First-principles data

1. unsupported (100) slab of rutile TiO₂ (space group P42/mnm) containing 5 cation layers, bare surfaces: r2SCAN+rVV10 (remark: not checked against measurements; these methods wrongly put other TiO2 phases below rutile) total energy minus that of the bulk rutile (P42/mnm) phase 402.8 meV per cation